Computed values

| formula | space group | method | calculated E_g [eV] |
|---|---|---|---|
| CdRb2SiTe4 | I-42m | r2SCAN+rVV10 | 1.44 |